First-principles data

According to HSE12s, Ir2NiCu2Al5 (Cm, monoclinic) (ε_biax = +3% in the (010) plane, all other strains zero) has a density of states N(E) averaged over approximately EF ± 0.2 eV of 0.290 states/eV per atom.

At the HSEsol level, HgTaNi2 (P4/mmm) shows a density of states N(E) averaged over approximately EF ± 0.2 eV of 0.247 states/eV per atom and a Fermi velocity averaged over the Fermi surface of 6.788 10⁵ m/s.

According to r2SCAN, Nb6V (R-3, rhombohedral) (+0.75% biaxial strain parallel to (0001)) has a density of states N(E) averaged over approximately EF ± 0.2 eV of 1.458 states/eV per atom, an E_strain of 1.047 meV atom⁻¹ and an average of the two in-plane principal stresses (tension taken as positive) of 1.065 GPa.

According to PBEsol, Sc5Fe4Ga (P4/mmm, tetragonal) (remark: doubtful) has a density of states N(E) averaged over approximately EF ± 0.2 eV of 1.056 states/eV per atom.

According to BLYP, Y2AuCu (Pmc21) has a density of states N(E) averaged over approximately EF ± 0.2 eV of 0.786 states/eV per atom.

At the PBEsol level, Ir3CuAl6 (P3m1, trigonal) (ε_biax = +2% in the (0001) plane, all other strains zero) shows a density of states N(E) averaged over approximately EF ± 0.2 eV of 0.432 states/eV per atom, an E_strain of 13.07 meV atom⁻¹ and an average of the two in-plane principal stresses (tension taken as positive) of 6.662 GPa.

According to LDA, Sb2Te3 (I4_1md, tetragonal) has a density of states N(E) averaged over approximately EF ± 0.2 eV of 0.201 states/eV per atom.

At the rev-vdW-DF2 level, Ta2MoS4Se2 (P-6m2, hexagonal) (+3% biaxial strain parallel to (0001)) shows a density of states N(E) averaged over approximately EF ± 0.2 eV of 0.630 states/eV per atom, an E_strain of 24.33 meV atom⁻¹ and an average of the two in-plane principal stresses (tension taken as positive) of 6.327 GPa.